Simulation summary

CsPb2NiCl8 in P-1, No. 2
functional: r²SCAN+U+rVV10
nearest neighbours (Ni–Cl): 2.32 Å
nearest neighbours (Pb–Cl): 2.78 Å
nearest neighbours (Cs–Cl): 3.51 Å